Relaxed structures from a DFT study of Zn on Al's site next to Zn on Al's site in Al2O3 (R-3c)

They can include metastable forms, forms that only their symmetry keeps from distorting, and reference structures, such as a clean host or a free molecule. Many lattices were held, and may come from another functional. Learned potentials proposed many of the starting structures, and made any amorphous part.

A supercell with the defect (74 Al, 114 O and 2 Zn atoms, net moment 2 μB), relaxed in HSE06:
190
Lattice="4.7596 10.9917 -4.3321 7.1393 -9.6178 -4.3321 -11.8989 -1.374 -4.3321" pbc="T T T"
Al 0.003 0.001 -11.087
Al 0.004 -2.751 -10.601
Al -2.371 1.388 -10.603
Al 2.382 1.371 -10.591
O -3.104 -5.387 -9.762
O -0.917 -4.132 -9.767
O 1.649 -2.86 -9.752
O -0.711 -1.254 -9.778
O -3.304 0.022 -9.796
O 1.464 0 -9.753
O -0.714 1.273 -9.774
O -3.108 2.869 -9.754
O -3.11 -2.851 -9.745
O 4.031 -1.261 -9.737
O 6.218 0 -9.743
O 4.033 1.261 -9.741
O 1.655 2.85 -9.741
O -0.923 4.117 -9.745
O -3.111 5.385 -9.746
Al -4.749 -5.504 -8.901
Al 0.005 -5.5 -8.908
Al -2.339 -1.352 -8.934
Al 2.38 -1.376 -8.906
Al 7.137 -1.375 -8.901
Al -0.004 2.746 -8.907
Al 4.766 2.747 -8.907
Al -4.757 2.784 -8.909
Al -2.396 6.861 -8.885
Al -4.805 0.095 -8.483
Al -4.758 -8.25 -8.425
Al -2.352 -4.133 -8.437
Al 2.379 -4.122 -8.423
Al 0.016 0.009 -8.444
Al 4.757 -0.001 -8.418
Al 9.522 0 -8.428
Al -2.376 4.124 -8.422
Al 2.377 4.086 -8.42
Al -4.76 8.246 -8.423
O -3.844 -1.289 -7.715
O -1.662 -0.046 -7.678
O -3.832 -9.621 -7.588
O -6.412 -8.35 -7.588
O -1.651 -8.359 -7.578
O -4.029 -6.784 -7.575
O 0.734 -6.76 -7.581
O -6.209 -5.483 -7.572
O -1.442 -5.512 -7.586
O 3.303 -5.493 -7.579
O -3.957 -4.331 -7.58
O 0.732 -4.238 -7.585
O 5.489 -4.232 -7.574
O -1.617 -2.653 -7.649
O -6.547 -2.619 -7.612
O 3.11 -2.638 -7.589
O 7.868 -2.635 -7.577
O 0.925 -1.372 -7.592
O 5.686 -1.368 -7.57
O 10.44 -1.374 -7.586
O -6.411 -0.098 -7.582
O 3.108 -0.111 -7.583
O 7.869 -0.113 -7.586
O -4.04 1.511 -7.597
O 0.731 1.485 -7.583
O 5.497 1.482 -7.574
O 10.252 1.49 -7.599
O 3.307 2.736 -7.577
O -6.221 2.755 -7.584
O -1.457 2.752 -7.584
O 8.065 2.758 -7.6
O -4.035 4.019 -7.588
O 0.728 4.001 -7.575
O 5.488 4.009 -7.582
O -6.412 5.608 -7.588
O -1.666 5.596 -7.555
O 3.11 5.579 -7.566
O -3.844 6.87 -7.576
O -6.411 8.13 -7.592
O -1.668 8.124 -7.551
O -4.029 9.729 -7.577
O 0.925 6.847 -7.533
Zn -4.812 -2.773 -6.827
Al -0.005 -2.748 -6.75
Al -2.388 1.378 -6.753
Al 7.162 1.383 -6.767
Al -7.135 -6.862 -6.739
Al -2.376 -6.875 -6.741
Al 2.382 -6.867 -6.738
Al 9.521 -2.751 -6.744
Al 4.756 -2.743 -6.738
Al -7.143 1.379 -6.733
Al 2.38 1.365 -6.734
Al -4.762 5.499 -6.738
Al -0.009 5.481 -6.725
Al 4.764 5.493 -6.733
Al -2.384 9.62 -6.728
Al 2.378 -9.615 -6.253
Al 0.004 -5.501 -6.264
Al 4.763 -5.495 -6.259
Al 2.373 -1.38 -6.263
Al 7.144 -1.376 -6.255
Al -9.522 2.745 -6.259
Al -0.004 2.74 -6.258
Al -4.763 2.753 -6.256
Al 4.755 2.75 -6.264
Al 7.14 6.878 -6.263
Al -4.751 -5.5 -6.244
Al -7.134 -1.374 -6.247
Zn -2.328 -1.35 -6.171
Al -2.383 6.868 -6.242
Al 2.357 6.861 -6.229
O 4.031 -9.731 -5.42
O 1.653 -8.132 -5.409
O 6.41 -8.134 -5.423
O -0.919 -6.877 -5.413
O 3.839 -6.866 -5.42
O -3.099 -5.633 -5.4
O 1.653 -5.613 -5.415
O 6.412 -5.609 -5.414
O -0.728 -4.024 -5.415
O 4.038 -4.013 -5.412
O -8.064 -2.751 -5.405
O 1.485 -2.773 -5.425
O 6.223 -2.741 -5.4
O -10.249 -1.485 -5.408
O -0.593 -1.503 -5.385
O 4.02 -1.487 -5.437
O -7.871 0.116 -5.412
O 1.662 0.117 -5.416
O 6.42 0.115 -5.39
O -3.182 0.208 -5.417
O -10.443 1.37 -5.418
O -5.697 1.389 -5.411
O -0.93 1.361 -5.425
O 3.842 1.378 -5.414
O -7.874 2.637 -5.416
O 1.649 2.634 -5.414
O -3.11 2.661 -5.422
O 6.409 2.664 -5.431
O -5.489 4.237 -5.419
O -0.728 4.228 -5.409
O 4.031 4.234 -5.415
O -3.307 5.499 -5.409
O 1.454 5.485 -5.397
O 6.212 5.508 -5.42
O -0.733 6.753 -5.398
O 4.022 6.762 -5.422
O 1.65 8.357 -5.411
O 6.412 8.354 -5.414
O 3.833 9.612 -5.427
O -5.478 -4.076 -5.319
O -3.296 -2.833 -5.282
O -5.523 -1.469 -5.348
Al 4.759 -8.241 -4.583
Al 2.384 -4.131 -4.576
Al -9.519 -0.001 -4.573
Al -4.787 0.011 -4.56
Al 0.018 0.008 -4.565
Al 4.731 -0.004 -4.566
Al -2.382 4.128 -4.572
Al 2.38 4.118 -4.568
Al 4.762 8.244 -4.579
Al -2.335 -4.217 -4.514
Al 2.38 -6.866 -4.096
Al -4.8 -2.77 -4.063
Al 4.742 -2.757 -4.1
Al 0.028 -2.744 -4.099
Al -7.145 1.378 -4.089
Al -2.39 1.382 -4.096
Al 2.375 1.383 -4.089
Al 0 5.493 -4.082
Al 4.753 5.497 -4.089
O 3.11 -5.382 -3.251
O 0.917 -4.127 -3.25
O -1.661 -2.863 -3.275
O -4.029 -1.272 -3.252
O -1.463 -0.007 -3.265
O 0.721 1.264 -3.253
O -1.653 2.861 -3.251
O 3.106 5.384 -3.256
O 3.097 -2.866 -3.249
O 0.74 -1.261 -3.228
O -6.223 0.01 -3.23
O 3.274 0.025 -3.24
O -4.036 1.265 -3.236
O 3.106 2.865 -3.249
O 0.92 4.118 -3.245
Al -2.384 -1.372 -2.41
Al 2.387 -1.368 -2.402
Al -0.003 2.747 -2.406
Al 0.004 -0.005 -1.927
